the reaction Ti(NH2)CpCl3* → TiCp(NH)Cl3* + H* on N/Ti-terminated TiN(100) by harmonic transition-state theory on RPBE//rev-vdW-DF2 => log10(kf/s⁻¹) at 200 °C -1.9, log10(kf/s⁻¹) at 300 °C 0.7, log10(kf/s⁻¹) at 400 °C 2.5, log10 of the backward rate constant in site⁻¹ s⁻¹ at 300 °C and unit coverages 6.0
c-boron nitride, hydrogen substituting for nitrogen (H_N), charge +2, no free-carrier scattering, 1e20 defects/cm³ by r2SCAN + T-matrix and Boltzmann transport (remark: this method missed its lab check on dopants that give free carriers) => average defect scattering rate of 3 THz phonons from mass contrast alone 0.023 ns⁻¹, average defect scattering rate of 4 THz phonons from mass contrast alone 0.071 ns⁻¹, average defect scattering rate of 6 THz phonons from mass contrast alone 0.34 ns⁻¹, average defect scattering rate of 8 THz phonons from mass contrast alone 1.0 ns⁻¹, average defect scattering rate of 12 THz phonons from mass contrast alone 4.6 ns⁻¹, average defect scattering rate of 16 THz phonons from mass contrast alone 16 ns⁻¹
clean Ru(0001), reaction Ru(EtCp)2 → C14H17Ru* + H* (by C-H scission; Ru(EtCp)2 = bis(ethylcyclopentadienyl)ruthenium) at a full inhibitor layer of 2,2,6,6-tetramethyl-3,5-heptanedione (enol) (bound by Hthd → C11H19O2* + ½ H2; 1.9 per nm²), 1.57 nm² cell, gas at 10 Pa by transition-state theory on rev-vdW-DF2//r2SCAN+rVV10 (remark: not checked against measurements; an unconfirmed saddle; with estimated vibrations) => Arrhenius activation energy for reaction from the adsorbed state (250 °C) 1.51 eV, log10 of the forward rate constant from the adsorbed state (s⁻¹) at 250 °C -1.7, log10 of the reverse rate constant in s⁻¹ at 250 °C 13.0, log10 γ (γ = reaction probability per collision) at 250 °C -16.0
a-InGaZnO (In:Ga:Zn = 3:2:1), O atom (bonded to 2 In and 2 Ga; 3.22 Å from the defect) at an O vacancy (charge 0; the missing O was bonded to 2 In and 1 Ga; nearest metals In at 1.8 Å, In at 2.3 Å, Ga at 2.6 Å, Ga at 3.0 Å and Ga at 3.3 Å) by HSE06 on r2SCAN geometries (remark: such values missed their lab check; a learned potential made the glass; it may ionize in a larger cell) => ¹⁷O quadrupole coupling constant (C_Q) -2.87 MHz